Simulation summary

HSE06-D3(BJ) on r²SCAN+rVV10 geometries gives an antiparallel bilayer of PtS2 in AbC AcB stacking (at -4% biaxial strain, sites lettered from the bottom, anions in capitals) (remark: not checked against measurements) an electrostatic potential difference (vacuum above minus vacuum below) of 72.4 mV.
HSE06-D3(BJ) on r²SCAN+rVV10 geometries gives 3R-stacked bilayer MoSe2 (AbA BcB) (biaxially strained by -1%, stacking written from the bottom layer up, anion sites capitalized) (remark: not checked against measurements) an electrostatic potential difference (vacuum above minus vacuum below) of -43.8 mV.
HSE06-D3(BJ) on r²SCAN+rVV10 geometries predicts that SnS2 on HfS2 (antiparallel heterobilayer, AbC AcB stacking) (site letters run upward, cations lowercase and anions uppercase, layers constrained to equal in-plane lattice constants) (remark: not checked against measurements) has an electrostatic potential difference (vacuum above minus vacuum below) of -1.3 mV.
HSE06-D3(BJ) on r²SCAN+rVV10 geometries gives a 6-layer stack of InSe in AbbA BccB CaaC AbbA BccB CaaC stacking (registry given bottom first, anions in caps) (remark: not checked against measurements; rough at this method's coarser settings) an electrostatic potential difference (vacuum above minus vacuum below) of 4.9 mV and an out-of-plane polarization P_2D (positive upward) of 0.043 pC/m.
HSE06-D3(BJ) on r²SCAN+rVV10 geometries gives the AbA BaB AbA configuration of a MoSe2/WSe2/MoSe2 heterostack (bottom → top) (site letters run upward, cations lowercase and anions uppercase, layers constrained to equal in-plane lattice constants) (remark: not checked against measurements) an electrostatic potential difference (vacuum above minus vacuum below) of 0.0 mV and an out-of-plane polarization P_2D (positive upward) of 0.000 pC/m.
HSE06-D3(BJ) on r²SCAN+rVV10 geometries gives a 3-layer stack of GaS in AbbA BccB AbbA stacking (registry given bottom first, anions in caps) (remark: not checked against measurements) an electrostatic potential difference (vacuum above minus vacuum below) of 0.0 mV and an out-of-plane polarization P_2D (positive upward) of 0.000 pC/m.
rev-vdW-DF2 gives an α-In2Se3 homobilayer in the AcBbA BcCaB configuration with both tetrahedrally coordinated sides at the interface (biaxially strained by -4%, stacking written from the bottom layer up, anion sites capitalized) (remark: not checked against measurements; a layer's own planes slip at some shifts, so it may keep its form only by symmetry) an electrostatic potential difference (vacuum above minus vacuum below) of -16.7 mV, an in-plane rigid-layer mode frequency of 10.8 cm^-1, a layer-breathing phonon frequency with the layers treated as rigid of 20.7 cm^-1 and a difference in mean electrostatic potential at the atomic sites (upper layer minus lower) of -17.2 mV.
HSE06-D3(BJ) on r²SCAN+rVV10 geometries predicts that a 5-layer stack of BN in Ab Bc Cb Ba Ab stacking (sites lettered from the bottom, anions in capitals) (remark: not checked against measurements) has an electrostatic potential difference (vacuum above minus vacuum below) of 232.5 mV and an out-of-plane polarization P_2D (positive upward) of 2.059 pC/m.